Calculated properties

We ran r²SCAN on HSE06 geometries on sulfur on a lattice site next to magnesium on a lattice site in C in Fd-3m (charge -1, spin 1/2, about Cs symmetry, nucleus: C with 4 C at 1.53 to 1.55 Å, 2.52 Å from the atom with the most spin, mean of 2 alike) (remark: this charge is never the stable one; probably depends on the cell's size; in a test radical the isotropic part was over 25% off the all-electron value) and found that its A_iso(¹³C) is 26.8 MHz and its anisotropic ¹³C HFC A_aniso (A∥ = A_iso + 2A_aniso) is 0.62 MHz. When Mn on Si's site in 3C-SiC in F-43m (3C polytype, charge -1, spin 2, about Cs symmetry, nucleus: C with 3 Si at 1.82 to 1.85 Å and 1 Mn at 2.02 Å, 2.02 Å from the atom with the most spin) is calculated with hybrid DFT (HSE06), the A_iso(¹³C) is -8.54 MHz, the anisotropic ¹³C HFC A_aniso (A∥ = A_iso + 2A_aniso) is -1.24 MHz, the net unpaired spin inside the atomic Voronoi polyhedron is -0.009 electrons, the s-orbital spin population in the atom's PAW sphere is -0.006 electrons and the site-projected net spin of p character (PAW sphere) is -0.029 electrons.